DFT results

When Os_Ta in TaN (tantalum nitride) (P6̄2m) (lowest-energy inequivalent site) is calculated with PBEsol on r2SCAN geometries (remark: not checked against measurements; may not be converged with the cell's size), the solution energy (against bulk Os and bulk Ta) is 4.05 eV.
We ran r2SCAN+rVV10 + transition-state theory with a kT/h prefactor on a Ga dangling bond (backed by three N) near the interface of SiO2 on the polar faces of GaN (0.7 Å into the GaN from interface 1, the Ga face, (0001), of GaN against SiO2, total charge 0, reaction: Ga• + H2S → Ga-SH + H) (remark: one path at one site in one model; a route with other bond changes is lower; the released atom ends up bonded, not free; more than one step, with one saddle converged; not checked against measurements) and found that its log10 of the zero-point-corrected forward rate per second (at 125 °C) is -5.7, its log10 of the zero-point-corrected forward rate per second (at 400 °C) is 2.2, its log10 of the zero-point-corrected reverse rate per second (at 125 °C) is 4.0 and its log10 of the zero-point-corrected reverse rate per second (at 400 °C) is 7.8.
We ran rev-vdW-DF2 on SiCl₂N(CH₃)₂* dissociation to SiClN(CH₃)₂* + Cl* on the CoSi₂(110) surface exposing both Co and Si (remark: not checked against measurements) and found that its reaction energy (each species adsorbed separately) is 0.14 eV.
When a vacancy of O next to a vacancy of O in HfSiO4 (I41/amd) (charge -2, atom: Hf with 5 O at 2.12 to 2.51 Å and 2 Si at 2.65 to 2.75 Å, 1.6 Å from the defect) is calculated with HSE06 ΔSCF on r2SCAN geometries (remark: such values missed their lab check, which had only other elements; the frozen core may make Hf's shifts 10 to 20% too large), the core-level Hf 4f binding-energy shift (relative to the perfect crystal) is -3.04 eV.
When the ligand transfer F* + Si(CH3)3(OCH3) → OCH3* + SiF(CH3)3, which hands OCH3 to a top Al atom (originally bonded to 3 O and 3 F) on fluorinated α-phase Al₂O₃(0001) with 15.3 F per square nanometre (A = 1.37 nm² per surface cell) is calculated with RPBE//r2SCAN+rVV10 (remark: r2SCAN+rVV10 missed its lab check on barriers; a surface atom is also pulled from its site; the product has a lower form), the overall barrier (largest rise from any state to a later one, desorption included) is 2.27 eV.
When an O atom (bonded to 3 Al at 1.73 to 1.94 Å; 2.1 Å from the defect's centre; 2.4 Å into the amorphous Al2O3 from the interface) at an O vacancy (charge +2; 1.9 Å into the amorphous Al2O3 from the interface) in a stack of bixbyite-In₂O₃(001)/a-Al₂O₃ heterostructure is calculated with HSE06 (remark: one small model of the interface; includes a wider rearrangement of the stack), the intrinsic-atomic-orbital (IAO) charge of O (ground state) is -0.90 e.
We ran RPBE//rev-vdW-DF2 on AlI₃ adsorbed on Al-terminated Al₃Ti(110) precovered with 15.0 F per nm² (lateral cell area: 1.4 nm²) (remark: the same calculation in rev-vdW-DF2 missed its lab check on clean surfaces; the surface itself rearranges; it may split as it lands; the layer has a lower arrangement that the search missed; may include a further rebuilding of the surface) and found that its adsorption energy (negative if bound) is -0.56 eV.
We ran RPBE on rescaled r2SCAN geometries on interstitial Ar diffusion in TiC (titanium carbide) (Fm3̄m) (at the energy minimum Ar displaces one C atom and sits on its lattice site) (remark: not checked against measurements; the lowest interstitial has a host atom off its site, which may take a high barrier to reach; the small cell strains the saddle, raising its energy; a lower path may have been missed) and found that its migration barrier for diffusion in three dimensions (without zero-point energy) is 4.73 eV and its migration barrier for diffusion in three dimensions (with zero-point energy from r2SCAN) is 4.73 eV.
When the transition state of the gas-phase protolysis Pt(CH3)3Cp + PH3 → Pt(CH3)2(PH2)Cp + CH4 (reaction path with spin multiplicity 1) is calculated with ωB97X-D3(BJ), the Pt-C distance (breaking bond) is 2.20 Å, the Pt-C Mayer bond order (breaking bond) is 0.62, the H-P distance (breaking bond) is 1.81 Å, the H-P Mayer bond order (breaking bond) is 0.40, the Pt-P distance (forming bond) is 2.51 Å and the Pt-P Mayer bond order (forming bond) is 0.56.
We ran r2SCAN with half a core hole on an O atom (of a hydroxyl; neighbours Ga at 2.02 Å (which has 5 O), Ga at 2.15 Å (5 O), In at 2.32 Å (6 O); H at 0.991 Å; 0.99 Å from the defect) at interstitial H (charge +1; as a hydroxyl; nearest metals Ga at 2.5 Å, Ga at 2.6 Å, In at 2.8 Å, Ga at 2.8 Å and Ga at 2.8 Å) in amorphous In-Ga oxide (In:Ga = 1:5) (1 eV broadening, energy scale calibrated to ZnO's measured peak) (remark: not checked against measurements; a learned potential made the glass; includes a lasting rearrangement of the glass) and found that its peak cross-section of the O K-edge absorption (1st of 2 peaks) is 0.90 Mb and its peak cross-section of the O K-edge absorption (2nd of 2 peaks) is 1.37 Mb.
When Co_Ti in anatase (titanium dioxide) (μ_tot(q = +2) = 3 μB, μ_tot(q = +1) = 2 μB, q = +2 in a metastable atomic configuration) is calculated with HSE06 (remark: the same atoms are lower as another defect; the host also self-traps holes; such energies were too low in their lab check), the vertical photoionization energy (hole release from charge +2) is 1.66 eV.
When Al on Hf's site next to F on O's site in HfO2 (Pca21) (charge -1, spin 1/2, on the O site with 3 Hf at a mean 2.10 Å, about C1 symmetry, nucleus: Hf with 6 O at 2.05 to 2.38 Å and 1 F at 2.47 Å, with the most spin) is calculated with PBEsol on HSE06 geometries (remark: this charge is never the stable one; the electron may be partly the host's own), the net spin on the atom (in its Voronoi cell) is 0.228 electrons.
When a single Al adatom on clean MgO(100) is calculated with r2SCAN+rVV10 (remark: this method missed its lab check on barriers), the hopping diffusion barrier in the easiest direction is 0.468 eV.
When the etch step CH3F(g) → CH3 (on 3 W) + F (on 1 W) (CH3F breaking its C-F bond) on clean W(110) (A = 1.13 nm² per surface cell) is calculated with RPBE//r2SCAN+rVV10 (remark: not checked against measurements; its electronic state is in doubt), the adsorption energy before reaction (negative if bound) is 0.13 eV.
We ran optB88-vdW//rev-vdW-DF2 on N₂O(ads) → NO(ads) + N(ads) on Ru(0001) with 1.3 nm⁻² of preadsorbed 2,3-dimethylbutadiene (1.59 nm² cell, dmbd: 2,3-dimethylbutadiene) (remark: not checked against measurements) and found that its reaction energy (each species adsorbed separately) is -2.29 eV.
We ran r²SCAN on an O atom (bonded to 1 In and 3 Zn; 2.73 Å from the defect) at interstitial H (charge -1; as a hydroxyl; nearest metals Zn at 2.7 Å, In at 2.7 Å, Zn at 2.8 Å, Zn at 3.1 Å and Zn at 3.1 Å) in amorphous In-Zn mixed oxide with a molar In-to-Zn ratio of 1:2 (remark: not checked against measurements; a learned potential made the glass; it may ionize in a larger cell; metals trap two of the electrons, and in HSE06 such forms are almost never as stable as charge +1; includes a lasting rearrangement of the glass; without the cell's charged background, about 0.2 eV higher per unit of positive charge; with the core hole its sign may differ) and found that its initial-state O 1s binding-energy shift (relative to its element's mean in the defect-free film) is 0.07 eV and its initial-state O 1s binding-energy shift (relative to the same atom without the defect) is -0.04 eV.
When a Ga atom (bonded to 4 O; 3.24 Å from the defect) at an O vacancy holding one H (charge -1; as H on metal; the missing O was bonded to 3 Ga; nearest metals Ga at 1.6 Å, Ga at 1.9 Å, Ga at 2.1 Å, Ga at 3.2 Å and Ga at 3.4 Å) in amorphous Ga₂O₃ is calculated with r²SCAN (remark: such values missed their lab check; a learned potential made the glass; metals trap two of the electrons), the quadrupole coupling C_Q of ⁷¹Ga is -16.4 MHz and the field-gradient asymmetry η is 0.46.
We ran rev-vdW-DF2 on the reaction Zr(CH3O)(MeCp)2(CH3)(g) + Si2H6(g) → ZrSi2(s) + MeCpH(g) + cyclo[C(CH2)CHCHCHCH](g) + 1/2 C2H4(g) + HCHO(g) + 4 H2(g) (MeCpH: 1-methylcyclopentadiene) (remark: this method missed its lab check, putting depositions too far uphill) and found that its electronic reaction energy is 4.09 eV, its reaction free energy with each gas at 1 bar (200 °C) is 0.26 eV, its reaction free energy with each gas at 1 bar (300 °C) is -0.43 eV and its reaction free energy with each gas at 1 bar (400 °C) is -1.12 eV.
When the reaction O-Zr(NEtMe)3* + NH2 → O-Zr(NEtMe)2(NMeCHMe)* + NH3 (hydrogen abstraction by a radical; following O-H* + Zr(NEtMe)4 → O-Zr(NEtMe)3* + HNEtMe; the grafted Zr is bonded to one O and one OH of the surface) on (101)-oriented alpha-cristobalite SiO₂ with a silanol number of 4.9 OH/nm2 (all single silanols) (lateral cell size 1.63 nm²) is calculated with r2SCAN+rVV10 (remark: the saddle may be that of another motion), the N-H distance at the transition state (a bond that the reaction forms) is 1.80 Å and the C-H distance at the transition state (a bond that the reaction breaks) is 1.14 Å.
When an unsupported Ø 2.05 nm nanowire with [100] axial orientation, made of Nb (niobium) (Im3̄m) (60 atoms per unit cell) is calculated with r²SCAN, the share of the bulk's bonds lost in the ideal cut (bonds of up to 3.45 Å) is 14 % and the share of undercoordinated atoms in the ideal cut is 47 %.
When the reaction H(surface) + HF(g) → F(surface) + H2(g) on diamond(111), with one H on each top C atom, after replacing 4.6 H per nm² by F (0.88 nm² cell) is calculated with r2SCAN+rVV10 (remark: this method missed its lab check on metals), the mean reaction energy (from zero up to this coverage) is 0.64 eV and the mean reaction energy (from 1.1 per nm² up to this coverage) is 0.65 eV.
When 5-layer MoSe₂ in AbA BcB CaC BcB AbA stacking (anion positions in capital letters, lowest atomic plane first) is calculated with r2SCAN+rVV10, the spacing between the facing atomic planes of layers 1 and 2 (from the bottom) is 3.249 Å, the spacing between the facing atomic planes of layers 2 and 3 (from the bottom) is 3.243 Å, the spacing between the facing atomic planes of layers 3 and 4 (from the bottom) is 3.243 Å and the spacing between the facing atomic planes of layers 4 and 5 (from the bottom) is 3.249 Å.
We ran r²SCAN on Na impurity in Nb₂N (diniobium nitride) (P3̄1m) (rich limits from the elemental reference phases or the onset of spontaneous vacancy formation, neglecting secondary compound phases) (remark: not checked against measurements) and found that its equilibrium activation energy of diffusion as an interstitial, from its most stable site (Nb-rich) is 5.65 eV and its equilibrium activation energy of diffusion as an interstitial, from its most stable site (N-rich) is 7.23 eV.
When the reaction Ru(tmm)(CO)3* → Ru(CO)3* + tmm* on Al-terminated RuAl(100) precovered with 5.0 C2H5 per nm² (1.61 nm² cell, tmm: trimethylenemethane) is calculated with harmonic transition-state theory on optB88-vdW//rev-vdW-DF2 (remark: the same calculation in rev-vdW-DF2 missed its lab check on clean surfaces' barriers; DFT didn't follow the whole path; may be too fast, as any rise to the separated fragments isn't counted), the log10 of the forward rate constant in s⁻¹ (200 °C) is -6.7, the log10 of the forward rate constant in s⁻¹ (300 °C) is -3.7, the log10 of the forward rate constant in s⁻¹ (400 °C) is -1.6 and the log10 of the reaction probability per collision from the gas (300 °C, if the layer doesn't block it) is -16.5.
We ran rev-vdW-DF2 on the reaction CCC* → C2* + C* on Al-terminated D023-ZrAl3(110) (remark: this method missed its lab check; the surface itself rearranges) and found that its activation barrier from the adsorbed reactant is 2.18 eV.
When the reaction N-H* + WF6 → N-WF5* + HF (first ligand exchange) on TiN(111) surface with every next-layer N site occupied by NH (lateral cell area of 0.93 nm²) is calculated with transition-state theory on RPBE//r2SCAN+rVV10 (remark: r2SCAN+rVV10 missed its lab check on barriers; a higher saddle may lie on the way; a lower path may exist), the log10 of the rate of crossing the barrier in s⁻¹ (from the gas at 1 Torr, per free site, 200 °C) is -18.3, the log10 of the rate of crossing the barrier in s⁻¹ (from the gas at 1 Torr, per free site, 300 °C) is -14.9, the log10 of the rate of crossing the barrier in s⁻¹ (from the gas at 1 Torr, per free site, 400 °C) is -12.5, the log10 of the rate constant of crossing the barrier in s⁻¹ (from the adsorbed state, 100 °C) is -19.8, the log10 of the rate constant of crossing the barrier in s⁻¹ (from the adsorbed state, 200 °C) is -13.3 and the log10 of the rate constant of crossing the barrier in s⁻¹ (from the adsorbed state, 300 °C) is -9.1.
We ran B2GP-PLYP-D3(BJ)//ωB97X-D3(BJ) on gaseous MnCp(CO)(NCMe)⁺ (sextet, cation of: (acetonitrile)(carbonyl)(cyclopentadienyl)manganese) (remark: a ground state's spin is unsure) and found that its electronic energy of the quartet relative to the sextet is 0.41 eV.
We ran r²SCAN on bulk ZnTe (F-43m) in which Br substitutes for 6.25% of the Te (N_Br = 1.1×10²¹ cm⁻³) (periodic dopant array, charge state q = 0, cell fixed to the undoped r2SCAN+rVV10 lattice, no SOC) (remark: the same calculation in HSE06 missed its lab check; the band is ill-defined at some k-points; the Fermi level is uncertain; the sampled k-points may miss some valleys) and found that its Fermi level above the valence band edge is 2.430 eV and its rise of the absorption edge is 0.654 eV.
We ran PBEsol at r2SCAN's lattice on Hf on La's site next to interstitial O in hexagonal La2O3 (P-3m1) (charge -1, C3 but nearly C3v symmetry, local vibrational mode: the 3rd highest of 4, mostly of atoms other than the defect's O, 2-fold degenerate) (remark: its lab check passed, but had no case like this; the structure may be metastable in r2SCAN; may lie within the host's longitudinal optical band) and found that its harmonic wavenumber is 542 cm-1.
When the reaction Ir(hfac)(CO)2* → Ir(CO)2* + hfac* on Ir(211) precovered with 7.7 CO per nm² (1.82 nm² cell, hfac: hexafluoroacetylacetonate) is calculated with harmonic transition-state theory on RPBE//rev-vdW-DF2 (remark: only an estimate, as no saddle converged; may be too fast, as any rise to the separated fragments isn't counted), the log10 of the reaction probability per collision from the gas (300 °C, if the layer doesn't block it) is -36.4.
We ran r²SCAN on a Zn atom (bonded to 4 O; 3.96 Å from the defect) at an O vacancy holding one H (charge -1; as H on metal; the missing O was bonded to 2 Ga and 1 Zn; nearest metals Ga at 1.4 Å, Ga at 1.6 Å, Zn at 1.7 Å, Zn at 3.2 Å and Zn at 3.3 Å) in amorphous Ga-Zn mixed oxide with a molar Ga-to-Zn ratio of 1:5 (remark: such values missed their lab check; a learned potential made the glass; it may ionize in a larger cell; metals trap two of the electrons, and in HSE06 such forms are almost never as stable as charge +1; the sign means little, as η is near 1) and found that its quadrupole coupling C_Q of ⁶⁷Zn is -22.4 MHz and its field-gradient asymmetry η is 0.95.
We ran rev-vdW-DF2 on the reaction Hf(N(CH3)2)4* + H* → Hf(N(CH3)2)3* + HN(CH3)2* on Si-terminated HfSi(210) (axes b < c < a) (remark: this method puts whole depositions too far uphill) and found that its reaction energy (each species adsorbed separately) is -0.87 eV.